Calculated properties

With DD-r2SCAN, we obtain for Mn on Si's site in Si2N2O (Cmc21) (net spin 2 μB at charge +1 and 3 μB at charge 0) a transition level above valence band (+1/0) of 1.32 eV and a transition level below conduction band (+1/0) of 6.72 eV. Calculations on an O atom (bonded to 2 Ga and 2 Zn; 3.50 Å from the defect) at interstitial H (charge -1; as a hydroxyl; nearest metals Zn at 2.3 Å, Zn at 2.5 Å, Zn at 2.6 Å, Zn at 2.6 Å and Ga at 2.8 Å) in amorphous Ga-Zn oxide (Ga:Zn = 1:1) with LAK on r2SCAN geometries (remark: such values missed their lab check; a learned potential made the glass; metals trap two of the electrons) yield a quadrupole coupling C_Q of ¹⁷O of 3.27 MHz. Calculations on a Ga atom (bonded to 4 O at 1.81 to 1.89 Å) in amorphous In-Ga-Zn oxide (In:Ga:Zn = 1:4:1) (defect-free, quenched sample 7) with HSE06 on r2SCAN geometries (remark: such values missed their lab check; a learned potential made the glass) yield a quadrupole coupling C_Q of ⁷¹Ga of 12.4 MHz. With r2SCAN+rVV10//rev-vdW-DF2, we obtain for the reaction SiCl4* → SiCl3* + Cl* on Si-terminated Mo3Si(110) precovered with 8.9 C per nm² (1.35 nm² cell) (remark: the same calculation in rev-vdW-DF2 missed its lab check on clean surfaces' barriers; the surface itself rearranges; may include a further rebuilding of the surface; a lower path may have been missed) an activation barrier from the adsorbed reactant of 0.62 eV and an energy of the transition state relative to the gas-phase reactant of 0.13 eV. With r2SCAN+rVV10, we obtain for C substituting for Si at the coincidence interface of Si-terminated CoSi2(111) with two sheets of graphene (most stable site, one solute atom per 1.10 nm², matched at 3:7 surface cells, rotated by 10.9°, graphene strained by 0.1% and 0.1%) (remark: an idealized interface, with no sites tried inside the graphene) a shortest C-Co distance from the solute of 1.83 Å, a shortest C-Si distance from the solute of 2.02 Å, a Bader charge of the C solute of -1.15 e and a Voronoi volume of the C solute of 13.9 Å³. With RPBE//r2SCAN+rVV10, we obtain for the reaction N-H* + N-AlMe(OiPr)* → (N)2Al(OiPr)* + CH4 (later ligand exchange; following N-H* + AlMe2(OiPr) → N-AlMe(OiPr)* + CH4; the grafted Al is bonded to one N and two NH2 of the surface) on β-Si3N4(0001) terminated with 6.0 NH2 and 6.0 NH groups per nm² (lateral cell size 1.50 nm²) (remark: not checked against measurements) a reaction energy (to the separated products, at the best site found) of -1.36 eV. With r²SCAN, we obtain for Si dangling bond with three Si back-bonds in the presence of added NH2, near the Al2O3/Si(001) interface (0.9 Å below the upper Al2O3/Si(001) interface (interface 1), in the Si) (remark: one site in one model; the passivant also bonds to other atoms; its depth differs with its charge; this method missed its lab check) a N-H bond length (charge state 0) of 1.024 Å, a harmonic N-H stretch wavenumber (charge state 0) of 3321 cm-1, an anharmonic N-H stretch wavenumber (charge state 0) of 3117 cm-1, a harmonic N-D stretch wavenumber (charge state 0) of 2426 cm-1 and an anharmonic N-D stretch wavenumber (charge state 0) of 2318 cm-1. With ωB97M-V/SMD//B3LYP-D4, we obtain for the aqueous cleavage of the Si-N bond of Si(NH2)3-NH2 (a cluster model of silicon nitride) by OH⁻ (2 further explicit waters, etchant at 1 mol/L, associative path) (remark: this method missed its lab check; ωB97M-V's Si-N barriers are far below those from measured etch rates) a Gibbs energy barrier at 25 °C (largest rise from the reactants or any minimum reached first) of 71.3 kJ/mol, a log10 of the Eyring rate per bond in s⁻¹ (25 °C, 1 mol/L of etchant) of 0.3 and a log10 of the second-order Eyring rate constant per bond in L mol⁻¹ s⁻¹ (25 °C, dilute limit) of 0.3. With HSE06 on r2SCAN+rVV10 geometries, we obtain for polar orthorhombic (space group No. 29) Hf0.5Zr0.5O2 co-substituted with La (3.12% of cation sites) and Gd (3.12% of cation sites) plus compensating O-site vacancies (1.56% of O sites) (no applied stress, one SQS realization with cell contents Hf15Zr15LaGdO63) (remark: not checked against measurements; 4f levels left out) a calculated band gap (counting any defect levels) of 4.9 eV. With PBEsol at r2SCAN's lattice, we obtain for Mg on Si's site next to interstitial C in 4H-SiC (P63mc) (4H polytype, charge +1, Cs symmetry, local vibrational mode: the highest of 8, shared by the defect's Mg and C) a harmonic wavenumber of 1043 cm-1. Calculations on an As vacancy with added NH near the interface of Al2O3 on cation-terminated In0.5Ga0.5As(001) (d = 2.0 Å into In0.5Ga0.5As, measured from interface 1 (Al2O3 on the upper, cation-terminated (001) face of In0.5Ga0.5As)) with HSE06 (remark: one site in one model; includes a wider rearrangement of the stack; not checked against measurements) yield a binding energy (positive if bound) relative to a free NH radical (charge +1 before and after) of 4.70 eV, a binding energy (positive if bound) relative to a free NH radical (charge 0 before and after) of 4.13 eV, a binding energy (positive if bound) relative to a free NH radical (charge -1 before and after) of 3.88 eV, a binding energy (positive if bound) relative to a free NH radical (Fermi level at the VBM of In0.5Ga0.5As) of 4.70 eV, a binding energy (positive if bound) relative to a free NH radical (Fermi level at mid-gap of In0.5Ga0.5As) of 4.70 eV and a binding energy (positive if bound) relative to a free NH radical (Fermi level at the CBM of In0.5Ga0.5As) of 4.70 eV. With rev-vdW-DF2//r2SCAN+rVV10, we obtain for the etch reaction CoF2(s) + Hhfac(g) → CoF(hfac)(g) + HF(g) of solid CoF2 (P42/mnm) (remark: only r2SCAN+rVV10 has a lab check's verdict) an overall reaction energy per atom removed of 1.60 eV. With HSE06 on r2SCAN geometries, we obtain for a Zn atom (bonded to 4 O; 2.39 Å from the defect) at an O vacancy (charge +2; the missing O was bonded to 4 Zn; nearest metals Zn at 1.7 Å, Zn at 2.4 Å, Zn at 2.7 Å, Zn at 2.9 Å and In at 3.1 Å) in amorphous InZnO_x (In/Zn = 1/5) (remark: such values missed their lab check; a learned potential made the glass; includes a lasting rearrangement of the glass) a quadrupole coupling C_Q of ⁶⁷Zn of 19.3 MHz. Calculations on Au on Si's site next to Se on Si's site in diamond cubic Si (Fd-3m) (net spin 2 μB at charge +1 and 1 μB at charge 0) with DD-r2SCAN + one-dimensional multiphonon theory with HSE06 coupling (remark: the spin is unsure; from an extrapolated curve; other routes probably dominate; such values missed their lab check badly, and real capture can be far faster) yield a direct multiphonon capture cross-section at 300 K (electron capture at charge +1) of 9.8e-22 cm². With r2SCAN+rVV10//rev-vdW-DF2, we obtain for MoCl4 adsorbed on the Mo(321) surface precovered with 7.2 × 10^14 CH3/cm² (lateral cell area: 1.11 nm²) (remark: the same calculation in rev-vdW-DF2 missed its lab check on clean surfaces; the layer rearranges into a higher form than its reference, and a lower one may exist; an adsorbed state may be short-lived; it may split as it lands; the search may have missed a lower arrangement of the layer) a change in adsorption energy from the clean surface (positive if weaker) of 3.15 eV. With r2SCAN molecular dynamics, we obtain for the recoil ejection of SiF2(OH) from the surface of α-cristobalite SiO2(101) (4.9 F/nm²) with 3.7 HF/nm² added (1.63 nm² cell, 0 K, one simulation of a 13.49 eV kick along the outward normal to the whole SiF2(OH) unit, which is anchored by 1 Si-O bond and whose Si sits 1.03 Å below the top atom) a force pulling the SiF2(OH) back (at 124.43 fs) of 0.24 eV/Å. Calculations on a C atom (bonded to 2 C and Si) of intact adsorbed SiPh(OMe)3 on clean Cu(111) surface (coverage 0.67 × 10¹⁴ cm⁻²) with r2SCAN ΔSCF on r2SCAN+rVV10 geometries (remark: not checked against measurements) yield a core-level C 1s binding-energy shift (relative to C bonded to 2 C and Si in gaseous SiPh(OMe)3, after adding the adsorbate-free surface's work function) of -0.57 eV, an initial-state part of the C 1s shift (relative to C bonded to 2 C and Si in gaseous SiPh(OMe)3, after adding the adsorbate-free surface's work function) of 1.96 eV and a final-state (screening) part of the C 1s shift (relative to C bonded to 2 C and Si in gaseous SiPh(OMe)3, after adding the adsorbate-free surface's work function) of -2.53 eV. With optB86b-vdW on r2SCAN geometries, we obtain for a substitutional zirconium impurity at the platinum site (Zr_Pt) in PtAl2 (Fm-3m, cubic) (remark: not checked against measurements) a solution energy (against bulk Zr and bulk Pt) of 4.27 eV. Calculations on gaseous MnCp(CO)(PF3) (name: carbonyl(cyclopentadienyl)(trifluorophosphine)manganese) with ωB97X-D3(BJ) (remark: a ground state's spin is unsure) yield a zero-point energy of 2.843 eV. Calculations on the reaction SiCl2OCH(CH3)2* → CH3CH(CH3)O* + SiCl2* on Si/Ti-terminated Ti5Si3(0001) with RPBE//rev-vdW-DF2 (remark: the program warned about an electronic state; the barrier may be too low, as DFT didn't follow the whole path) yield an activation barrier from the adsorbed reactant of 0.78 eV. Calculations on the protolytic elimination of HBr from BBr3 + CH3C(O)OH to form BBr2OC(CH3)(O) in the gas phase with ωB97M-V//ωB97X-D3(BJ) yield a Eckart tunneling factor at the highest transition state (100 °C) of 1, a Eckart tunneling factor at the highest transition state (200 °C) of 1, a Eckart tunneling factor at the highest transition state (300 °C) of 1 and a Eckart tunneling factor at the highest transition state (400 °C) of 1. With HSE06, we obtain for La on Zr's site next to La on Zr's site in monoclinic ZrO2 (P21/c) (charge -1, spin 1/2, about C1 symmetry, nucleus: Zr with 7 O at 2.05 to 2.27 Å, 2.18 Å from the atom with the most spin) (remark: this charge is never the stable one; the isotropic part is numerically unsure by about 3 MHz; the isotropic part lacks core polarization) an isotropic ⁹¹Zr hyperfine coupling a of 10.7 MHz. Calculations on 2H-MoSe2 (P63/mmc) with Cl on 6.25% of the Se sites (2.0×10²¹ cm⁻³) (bulk layered crystal, periodic array of neutral dopants, at the undoped r2SCAN+rVV10 lattice, site symmetry 3m, no spin-orbit coupling) with r2SCAN on r2SCAN+rVV10 geometries (remark: the same calculation in HSE06 missed its lab check; another form is close in energy, and other methods may prefer it) yield a calculated change in the band gap (undoped host with as many electrons in jellium) of -0.010 eV. With HSE06 on r2SCAN+rVV10 geometries, we obtain for In-doped antipolar orthorhombic Pbca HfO2 with 6.25% In on the cation sites and 1.56% charge-compensating O vacancies on the O sites (in-plane lattice fixed to the polar phase's (001) plane at 0% biaxial strain, most stable orientation of this phase, one Hf30In2O63 special quasirandom structure) (remark: not checked against measurements) an energy relative to the polar Pca21 film of -8.7 meV per formula unit.